Calculated properties

β-Ga2O3 (space group C2/m), C on O's site next to Zn on Ga's site, charge 0, spin 1/2, on the Ga site with 4 O at a mean 1.84 Å and the O site with 3 Ga at a mean 1.87 Å, about C1 symmetry, nucleus: Ga with 3 O at 1.84 to 1.88 Å and 1 C at 1.99 Å, 1.99 Å from the atom with the most spin by HSE06 hybrid DFT => ⁶⁹Ga nuclear quadrupole coupling eQV_zz/h -33.2 MHz, asymmetry of the EFG tensor 0.21, net unpaired spin inside the atomic Voronoi polyhedron 0.020 electrons, site-projected net spin of p character (PAW sphere) 0.007 electrons, d-projected spin magnetization within the atom's PAW sphere 0.012 electrons